Simulation summary

AlCu3Ca4 [Pmm2, #25] by r²SCAN → elastic constant C11 44.8 GPa, elastic constant C12 28.1 GPa, elastic constant C13 33.0 GPa, elastic constant C22 65.1 GPa, elastic constant C23 29.8 GPa, elastic constant C33 48.8 GPa